When the reaction O-H* + Mn(iPr-amd)2 → O-Mn(iPr-amd)* + HiPr-amd (Mn(iPr-amd)2 = bis(N,N'-diisopropylacetamidinato)manganese) at a full inhibitor layer of (dimethylamino)trimethylsilane (bound by SiMe3(NMe2) + H* → SiC3H9* + C2H7N; 0.7 per nm²) on methylated a-SiO₂ (SiOCH model) with 2.8 Si-CH₃ and 1.4 OH per nm² (1.45 nm² slab cell, gas phase at 10 Pa) is calculated with transition-state theory on optB88-vdW//r²SCAN+rVV10 (remark: not checked against measurements; one patch of a glass that a learned potential made; the slab may have a lower form; with estimated vibrations), the E_a,des of the gaseous product at 250 °C (Arrhenius) is 1.86 eV and the lg(k_des/s⁻¹) for gaseous product desorption, T = 250 °C is 1.9.
We ran transition-state theory on r²SCAN+rVV10 on the reaction C2H6ClOSi* + H* → C2H7ClOSi at a full inhibitor layer of dichlorodimethylsilane (bound by SiMe2Cl2 + H* → SiC2H6Cl* + HCl; 3.3 per nm²) on amorphous HfO₂ film surface with an areal OH density of 6.7/nm² (1.19 nm² supercell) (remark: this method missed its lab check on layers' densities and losses; one patch of a glass that a learned potential made) and found that its E_a,des of the gaseous product at 250 °C (Arrhenius) is 0.84 eV, its log10(ν_des / s⁻¹) of the gaseous product at 250 °C is 18.3 and its lg(k_des/s⁻¹) for gaseous product desorption, T = 250 °C is 10.3.